Calculated properties

formula, method, binding energy [eV], log10 of the threshold drift in mV, log10 of the gate leakage in A/cm², log10 of the telegraph noise in µV
gate stack of 2 nm HfO₂ on 1.6 nm SiO₂ with isolated Zr dopants in the HfO₂, "VASP (PBEsol, Makov-Payne)", 0.000, -0.676, -4.15, 1.81